At the r²SCAN level, CsTl2NbTeSe3 (Cm) shows a hole effective mass (harmonic mean over directions) of 0.500 m0 and an excess enthalpy over a mechanical mixture of I-42m CsTl2NbTe4 and I-42m CsTl2NbSe4 of -4.648 meV/atom. At the HSE level, calcium molybdate (P4/nbm) (remark: doubtful) shows a hole effective mass (harmonic mean over directions) of 1.865 m0. At the GGA-PBEsol level, Na2LaSbTeS3 (Pm) shows a hole effective mass (harmonic mean over directions) of 0.614 m0, a GH of 20.67 GPa, an E_Hill of 52.53 GPa, a maximum zone-centre phonon frequency ω_max of the modelled cell of 248.3 cm-1, a νH of 0.270 and an isotropic aggregate VP of 3.912 km s⁻¹. According to LDA, YNbO4 (P2/c) has a hole effective mass (harmonic mean over directions) of 1.732 m0. At the r²SCAN level, ordered Sn0.5Ge0.5Sb2Te4 (C2/m) shows a hole effective mass (harmonic mean over directions) of 0.083 m0. At the HSE level, Ca6Si2SO (C2/m) shows a hole effective mass (harmonic mean over directions) of 0.249 m0. At the r²SCAN+D3(BJ) level, an atomically thin sheet of ordered ReSe0.5Te1.5 (P-1) (2-layer) shows a hole effective mass (harmonic mean over directions) of 1.988 m0. According to r²SCAN, LiAg3Cl4 (I-42m) has a hole effective mass (harmonic mean over directions) of 1.785 m0 and an optical transition energy (median) of 8.987 eV. At the r²SCAN+D3(BJ) level, an atomically thin sheet of ordered MoS1.25Se0.5Te0.25 (Pm) (1 monolayer) (remark: doubtful) shows a hole effective mass (harmonic mean over directions) of 0.626 m0. At the WC level, Zn4SbPN6 (Cm) shows a hole effective mass (harmonic mean over directions) of 0.847 m0 and an excess enthalpy over a mechanical mixture of Cmc21 Zn2PN3 and Cmc21 Zn2SbN3 of 20.23 meV/atom. According to SOGGA, PbSn3S4 (Pm) has a hole effective mass (harmonic mean over directions) of 0.166 m0. According to r²SCAN, Al3Ga3PAs5 (R3) has a hole effective mass (harmonic mean over directions) of 0.252 m0 and an optical transition energy (median) of 4.615 eV. According to PBEsol+U, SnTiO3 (P2_1/m) has a hole effective mass (harmonic mean over directions) of 1.461 m0. According to GGA-PBEsol, LaLu2AlO6 (Pmn2_1) has a hole effective mass (harmonic mean over directions) of 1.763 m0. According to LDA, an atomically thin sheet of PdP2S6 (C2) (1 monolayer) has a hole effective mass (harmonic mean over directions) of 0.635 m0. At the LDA (VWN) level, an atomically thin sheet of ordered GaTe0.5S0.5 (C2/m) (2-layer) shows a hole effective mass (harmonic mean over directions) of 2.235 m0.